formula	system	method	remark	integrated IR absorption intensity per cell, polarised along the surface normal [km/mol]
low-cristobalite SiO2(101) (single-silanol coverage: 4.9 nm⁻²)	band of the Si-O stretch of OH bonded to Si (mixed with the bend of OH bonded to Si; motion of the slab's own bonds; 5 modes per cell) at the reacting site before the step O-H* + Ir(EtCp)(cod) → O-Ir(cod)* + EtCpH (cod = 1,5-cyclooctadiene), slab model with a cell area of 1.6 nm²	rev-vdW-DF2	not checked against measurements	320
Si(100)-(2×1):H with one H bonded to each Si of every dimer	band of the bend of SiH bonded to three Si (8 modes per cell) at the reacting site before the step Si-H* + RuCp2 → Si-Ru(C5H5)* + CpH, slab model with a cell area of 1.2 nm²	PBEsol	not checked against measurements	0.6